Q: What does r²SCAN+rVV10 give for La4RhTe3 in Pm-3m?
A: The crystallographic density Dx is 6.73 g/cm³, the E_compound − E_competing phases is 167 meV/atom, the energy of cohesion is 5.19 eV atom⁻¹ and the density of states at the Fermi level is 0.94 per eV per atom.

Task: estimate the r2SCAN meta-GGA result for the (110) surface of AlN in F-43m.
Answer: surface formation energy 2.52 J/m^2

Task: estimate the the study of a defect in DD-RSH-CAM (with r²SCAN+rVV10's lattice and size correction) result for an oxygen-site vacancy in ordered Hg0.5Zn0.5O in R-3m.
Answer: donor level below the CBM (DD-RSH-CAM) 1.47 eV and DD-RSH-CAM depth of the deepest anion vacancy defect level, measured from the nearer of the VBM and CBM 1.47 eV

Task: estimate the r2SCAN meta-GGA result for RaCaSiO4 in Pnma.
Answer: G 45 GPa and elastic modulus (E) 115 GPa

Task: estimate the r²SCAN+rVV10 result for TiWCS2 in P3m1.
Answer: calculated bandgap 0.28 eV

Q: What does rev-vdW-DF2 give for (AsF5)15(COF4) in Cm?
A: The volume per atom is 15.2 Å³ per atom.

Task: estimate the r2SCAN meta-GGA result for the (001) surface of Mo5Al13 in C2/m.
Answer: surface formation energy 2.09 J/m^2

Task: estimate the r²SCAN+rVV10 result for CsCu2TaS4 in Ama2.
Answer: crystallographic density Dx 4.79 g/cm³, E_compound − E_competing phases -25 meV/atom and energy of cohesion 4.75 eV atom⁻¹

Q: What does r2SCAN meta-GGA give for TiRh3Al2 in P-3m1?
A: The volume per atom is 13.8 Å³ per atom.

Task: estimate the r2SCAN meta-GGA result for the (100) surface of rock-salt LaS.
Answer: surface formation energy 0.64 J/m^2

Q: What does r2SCAN meta-GGA give for CaY4Sb4Te in P4/nmm?
A: The formation energy from the elements is -1.49 eV atom⁻¹.

Q: What does HSE06 hybrid DFT give for Zn2PtO4 in Imma?
A: The formation energy from the elements is -1.11 eV atom⁻¹.

Task: estimate the G₀W₀@r²SCAN (with r²SCAN's spin-orbit coupling added) result for K2Sr8Te9 in R-3m.
Answer: calculated G0W0+SOC direct band gap 3.26 eV and lowest direct bandgap relative to the fundamental bandgap (one-shot GW with spin-orbit interaction) 0.17 eV

Task: estimate the r2SCAN meta-GGA result for the (131) surface of Rh3In5GaTe in Fmm2.
Answer: surface formation energy 0.96 J/m^2

Task: estimate the the study of doping limits (r²SCAN, against HSE06's band edges) result for SrHgO2 in R-3m.
Answer: E_CBM − E_pin for n-type doping 0.17 eV

Task: estimate the r2SCAN meta-GGA result for Pd2Cu10AgAu11 in P-4m2.
Answer: G 38 GPa and elastic modulus (E) 106 GPa